Computed values

orthorhombic Mo3ThCs2O12 (Pnnm) was studied in HSE06 hybrid DFT, where its computed band gap equals 5.07 eV. Within HSE06 hybrid DFT, monoclinic BeRb2Br4 (P21/m) is found to have a computed band gap of 5.72 eV. Within r2SCAN meta-GGA, CuAu4Al (Cmmm) is found to have a computed band gap of 0.00 eV. Within HSE06 hybrid DFT, orthorhombic Ce2CN3Br (Cmmm) is found to have a computed band gap of 1.95 eV.